{"compound": "Mg2Ge3O8", "space_group": "No. 12", "method": "hybrid DFT (HSE06)", "calculated Eg^dir [eV]": 5.60}
{"compound": "CsBiMgSe3", "space_group": "No. 11", "method": "r2SCANh", "calculated Eg^dir [eV]": 2.63, "calculated band gap including spin-orbit coupling [eV]": 1.79, "volumetric mass density [g/cm3]": 4.79, "energy relative to competing phases [meV atom⁻¹]": 14}
{"compound": "Ag3SbSe3", "space_group": "No. 161", "method": "hybrid DFT (HSE06)", "calculated Eg^dir [eV]": 1.73}
{"compound": "Zn2SnGeP4", "space_group": "I-4", "method": "hybrid DFT (HSE06)", "calculated Eg^dir [eV]": 2.01}
{"compound": "NdCuS2", "space_group": "No. 14", "method": "hybrid DFT (HSE06)", "remark": "4f levels left out", "calculated Eg^dir [eV]": 2.05, "calculated band gap including spin-orbit coupling [eV]": 2.04}
{"compound": "ZrTi2O6", "space_group": "No. 1", "method": "hybrid DFT (HSE06)", "calculated Eg^dir [eV]": 4.38, "calculated band gap including spin-orbit coupling [eV]": 4.38}
{"compound": "BaCaTi2O6", "space_group": "No. 123", "method": "hybrid DFT (HSE06)", "calculated Eg^dir [eV]": 3.58, "volumetric mass density [g/cm3]": 5.12, "energy relative to competing phases [meV atom⁻¹]": 35}
{"compound": "USbSe4", "space_group": "No. 12", "method": "r2SCAN+rVV10", "calculated Eg^dir [eV]": 0.68}
{"compound": "Y3NbO7", "space_group": "No. 20", "method": "hybrid DFT (HSE06)", "calculated Eg^dir [eV]": 4.74, "calculated band gap including spin-orbit coupling [eV]": 4.52, "volumetric mass density [g/cm3]": 5.38, "energy relative to competing phases [meV atom⁻¹]": 5}
{"compound": "CsBrO4", "space_group": "No. 141", "method": "hybrid DFT (HSE06)", "calculated Eg^dir [eV]": 5.60}
{"compound": "KCu3Te2", "space_group": "No. 12", "method": "r2SCANh", "calculated Eg^dir [eV]": 1.43, "volumetric mass density [g/cm3]": 5.67, "energy relative to competing phases [meV atom⁻¹]": -5}
{"compound": "Ag2CdSnSeS3", "space_group": "No. 7", "method": "hybrid DFT (HSE06)", "calculated Eg^dir [eV]": 1.41, "calculated band gap including spin-orbit coupling [eV]": 1.39}
{"compound": "PdAl7W12O48", "space_group": "No. 1", "method": "hybrid DFT (HSE06)", "calculated Eg^dir [eV]": 2.51}
{"compound": "MgSn2O3", "space_group": "Pnma", "method": "hybrid DFT (HSE06)", "calculated Eg^dir [eV]": 2.04, "calculated band gap including spin-orbit coupling [eV]": 1.61}
{"compound": "In3AsTeSe2", "space_group": "Cm", "method": "r2SCAN+rVV10", "calculated Eg^dir [eV]": 0.72}
{"compound": "geikielite (MgTiO3)", "space_group": "R-3", "experiment": "band gap 3.7 eV (geikielite), density 3.84 g/cm³ (rhombohedral)", "method": "hybrid DFT (HSE06)", "calculated Eg^dir [eV]": 5.39, "volumetric mass density [g/cm3]": 3.92, "energy relative to competing phases [meV atom⁻¹]": -9}
{"compound": "Sn5(AsO4)3F", "space_group": "No. 176", "method": "hybrid DFT (HSE06)", "calculated Eg^dir [eV]": 3.83}
{"compound": "Cu2HgGeTe3Se", "space_group": "No. 8", "method": "hybrid DFT (HSE06)", "calculated Eg^dir [eV]": 0.39}
{"compound": "Cu2InAlSe4", "space_group": "No. 82", "method": "hybrid DFT (HSE06)", "calculated Eg^dir [eV]": 1.47, "calculated band gap including spin-orbit coupling [eV]": 1.39}
{"compound": "InSn2I5", "space_group": "No. 140", "method": "hybrid DFT (HSE06)", "calculated Eg^dir [eV]": 2.12}
{"compound": "CaGa2S4", "space_group": "No. 66", "experiment": "CaGa2S4 (orthorhombic, Fddd): band gap 4.2 eV", "method": "hybrid DFT (HSE06)", "calculated Eg^dir [eV]": 3.93}
{"compound": "CaAl2Sb2O7", "space_group": "No. 167", "method": "hybrid DFT (HSE06)", "calculated Eg^dir [eV]": 4.72, "calculated band gap including spin-orbit coupling [eV]": 4.38, "volumetric mass density [g/cm3]": 4.12, "energy relative to competing phases [meV atom⁻¹]": 26}
{"compound": "LiCa2NiN2", "space_group": "No. 47", "method": "DFT (r2SCAN)", "calculated Eg^dir [eV]": 0.34}
{"compound": "Na2Te2O5", "space_group": "No. 15", "method": "hybrid DFT (HSE06)", "calculated Eg^dir [eV]": 4.11, "calculated band gap including spin-orbit coupling [eV]": 4.05}